DFT results

At the LDA level, HfCl4 (P2/c) shows a calculated E_gap of 3.77 eV.
At the HSEsol level, W2Cr4GeSi (P4/mmm) shows a calculated E_gap of 0.00 eV.
At the HISS level, the CdZn3Se2Te2(11-20) surface (P3m1) (4.2 Å thick) shows a calculated E_gap of 3.75 eV.
At the HSE06+D3(BJ) level, Cr2Te2BrI (Pmm2) shows a calculated E_gap of 0.00 eV.
According to r2SCAN, MgZrRhGa (F-43m) has a calculated E_gap of 0.00 eV.
According to r2SCAN, Ca4Sb2N (I4/mmm) has a calculated E_gap of 0.00 eV.
According to HSE06, the ZrRhAs(10-10) surface (P-62m) (5.7 Å thick) has a calculated E_gap of 0.00 eV.
At the HSE06 level, the Hg5SeTe4(100) surface (I-4) (15.3 Å thick) shows a calculated E_gap of 1.30 eV.
According to PBEsol, the BaI4(010) surface (P-1) (15.7 Å thick) has a calculated E_gap of 1.64 eV.
At the HSE06 level, Cd2HgSSe2 (Cmc21) shows a calculated E_gap of 1.16 eV.
According to HSE06, the (10-10) surface of AlTiSiN (P63mc) (9.8 Å film) (remark: doubtful: a label or description may not fit the structure that was computed) has a calculated E_gap of 0.00 eV.
According to HSE06, the Au2Cu13(100) surface (P-1) (10.7 Å thick) has a calculated E_gap of 0.00 eV.
According to HSE06, the PdCuZnAl(110) surface (P4mm) (12.9 Å thick) has a calculated E_gap of 0.00 eV.
At the r2SCAN level, SrZnGa (Imm2) shows a calculated E_gap of 0.00 eV.
Experiment gives bulk Ag2SnTe3 (phase not stated) a band gap of 0.08 eV (thermal gap, transport). At the HSE06 level, the (010) surface of Ag2SnTe3 (Fdd2) (20.3 Å film) shows a calculated E_gap of 0.71 eV.
At the HISS level, Gd2Pd4SiGe3 (Amm2) shows a calculated E_gap of 0.00 eV.